Calculated properties

CH2NH adsorbed on the Ni/Si-terminated NiSi(111) surface / rev-vdW-DF2 / minimum adsorbate–surface C–Si distance 1.96 Å / minimum adsorbate–surface N–Si distance 1.92 Å / C-H bond length of the adsorbed species 1.10 Å / C-N bond length of the adsorbed species 1.51 Å / N-H bond length of the adsorbed species 1.03 Å
CF3COOH on clean CoSi2(111) with a Si-Co-Si trilayer termination, molecularly adsorbed at 0.91 per nm² / r²SCAN+rVV10 (remark: distant slab atoms move, so it may depend on the cell's size; at best metastable, as a reacted form is lower in r2SCAN+rVV10) / shortest C-Si bond length between adsorbate and surface 2.03 Å / shortest O-Si bond length between adsorbate and surface 1.73 Å / maximum change in C–O bond length upon adsorption 0.209 Å / largest-magnitude change in C-C bond length on adsorption (signed) -0.012 Å / maximum change in C–F bond length upon adsorption 0.012 Å
C2H2 adsorbed on Si-terminated C49-TiSi2(021) (axes a < c < b) / rev-vdW-DF2 / minimum adsorbate–surface C–Si distance 1.87 Å / minimum adsorbate–surface C–Ti distance 2.46 Å / C-H bond length of the adsorbed species 1.10 Å / C–C bond length in the adsorbate 1.39 Å